Computed values

According to DFT-LDA, Ta3Nb5Pt2 (Amm2) has a volume of 16.6 A^3/atom.
According to r2SCAN meta-GGA, Ca4S3Se (#221) has a ΔE_f of -2.43 eV/atom.
According to optB86b-vdW, BaMgAg2In2 intermetallic (#164) has a ΔE_f of -0.29 eV/atom.
At the r2SCAN+SOC level, AlInGa2As3Sb (#38) ((001) biaxial strain, ε_∥ = +4.5%, ε_⊥ = 0) (remark: doubtful: so small a gap may close between the k-points) shows a computed electronic band gap of 0.03 eV.
At the DFT-LDA level, PdAu2Sn4 intermetallic (#166) (ε_[0001] = +1%, uniaxial) shows an electronic density of states near the Fermi level (within about 0.2 eV) of 0.426 states/eV per atom.
At the r2SCAN meta-GGA level, barium thiosilicate (Ba2SiS4) (#40) shows a volume of 28.6 A^3/atom.
At the r2SCAN+SOC level, Hf4ZrRh intermetallic (#123) shows a volume of 20.7 A^3/atom.
According to HISS+SOC, TlGa4AlSb6 (thallium gallium aluminum antimonide) (#156) (remark: doubtful: so small a gap may close between the k-points) has a computed electronic band gap of 0.05 eV.
At the GW (G0W0 from HSE06) level, AgCuAl2Te4 (silver copper aluminum telluride) (#82) ((100)-plane biaxial strain: +3%) shows a computed smallest valence-to-conduction band gap at the same k-point of 2.083 eV.
According to r2SCAN-L, ScAl5N6 (scandium aluminum nitride) (#157) (using the GaAl5N6 cell parameters) has a computed electronic band gap of 4.19 eV.
According to HSE06 hybrid DFT, Pb3Sb2S4Te2 (#166) has a computed smallest valence-to-conduction band gap at the same k-point of 0.604 eV and a harmonic mean of the directional hole effective masses of 0.141 m_e.
According to r2SCAN+rVV10, GeSbTe3 (#160) (remark: without LO-TO splitting) has a top zone-centre optical mode of 193 cm⁻¹.
According to HSE06 hybrid DFT, tetragonal potassium niobate (uniaxially strained by -4.5% along [001], zero transverse strain) (remark: doubtful: two programs disagree under PBEsol) has an average nearest-neighbor distance ⟨d_NN⟩ of 2.141 Å and a minimum first-shell distance around O of 1.976 Å.
According to PET-MAD-S 1.6 (machine-learned potential), calcium oxide (CaO) (#194) ((0001)-plane biaxial strain: +0.75%) has a strain energy of 1.269 meV per atom and an average of the two in-plane principal stresses (tension taken as positive) of 1.948 GPa.
According to PET-MAD-S 1.6 (machine-learned potential), YScNb2Ge2 (yttrium scandium niobium germanide) (#99) has a ΔE_f of -0.73 eV/atom.
At the DFT (PBEsol) level, Ca2Zn2SiAl (P-6m2) (remark: without LO-TO splitting) shows a top zone-centre optical mode of 308 cm⁻¹.
According to r2SCAN meta-GGA, BaMgPd2 intermetallic (#166) has a lowest Γ-point phonon frequency excluding acoustic modes (imaginary reported as negative) of 58.30 cm⁻¹.
According to r2SCAN meta-GGA, Ti3Mn2Fe (P4/mmm) (remark: doubtful) has a B_0 of 67 GPa.
At the TM level, NbGa intermetallic (#63) ((010)-plane biaxial strain: -1%) (remark: doubtful: the average over energy may be far from the value at the Fermi level itself, and can even change the other way) shows an electronic density of states near the Fermi level (within about 0.2 eV) of 0.264 states/eV per atom.
According to r2SCAN meta-GGA, CsKCdO2 (C2/m) (remark: without LO-TO splitting) has a top zone-centre optical mode of 439 cm⁻¹.
At the DFT (PBEsol) level, MnTiF6 (P-1) shows an a of 5.425 Å, a b-axis lattice constant of 5.426 Å, a cell parameter along the c axis of 5.532 Å, a ρ_calc of 3.095 g/cc and an average nearest-neighbor distance ⟨d_NN⟩ of 1.900 Å. In experiments on MnTiF6 (VF3 type, R-3c), the density is 3.09 g/cm³ (powder, X-ray density).
According to r2SCAN meta-GGA, Rb2Zn2OSe2 (C2/m) has a ρ_calc of 4.692 g/cc, an average nearest-neighbor distance ⟨d_NN⟩ of 2.369 Å, an a of 12.35 Å, a b-axis lattice constant of 4.080 Å, a cell parameter along the c axis of 7.819 Å and a β angle of the conventional unit cell of 121.3 degrees.
At the r2SCAN+rVV10 level, NbZrTa2N4 (niobium zirconium tantalum nitride) (#25) (using the HfZrTa2N4 cell parameters) shows an electronic density of states near the Fermi level (within about 0.2 eV) of 0.321 states/eV per atom.
According to DFT-LDA, Au8SF6 (#148) (remark: doubtful: it includes the strain energy of another functional's geometry) has a ΔE_f of -0.45 eV/atom.
According to SOGGA, TaSn3S5TeSe2 (Pm) (remark: doubtful: it includes the strain energy of another functional's geometry) has a ΔE_f of -0.47 eV/atom.
At the PBEsol+DMFT level, W2Nb2SSe7 (#156) shows a largest lasting magnetic moment of any d shell in the paramagnetic regime of 0.254 μ_B, a maximum short-time (τ = 0) d-shell moment of 1.709 μ_B and a mass enhancement m*/m of 1.155.
According to MACE-MPA-0 (machine-learned potential), La3RuZn2 (P4/mmm) (-2.4% biaxial strain in the (001) plane) has a lowest Γ-point phonon frequency excluding acoustic modes (imaginary reported as negative) of 31.78 cm⁻¹.
According to HSEsol, CdSnSe2 (cadmium tin selenide) (#123) has a volume of 24.1 A^3/atom.
At the r2SCAN+D3(BJ) level, WSTe (P-3m1) shows a volume of 21.5 A^3/atom.
At the HSE06 hybrid DFT level, FeCdSn2SbAs3 (Cm) (remark: not the ground state) shows a computed electronic band gap of 0.00 eV.
According to PBEsol+DMFT, TaRh2Zn (I4/mmm) has a computed electronic band gap of 0.00 eV.
According to r2SCAN meta-GGA, CaZn3Al4 intermetallic (#123) has an electron-phonon resistivity at 300 K of 10.3 μΩ-cm.